Calculated properties

compound, space group, theory, result
monoclinic MoVKO6, Cc, HSE, calculated band gap 3.79 eV
cubic TcSeS, F-43m, r²SCAN, density 6.10 g/cm^3; energy above the convex hull of competing phases -4 meV atom⁻¹; cohesion energy 4.59 eV per atom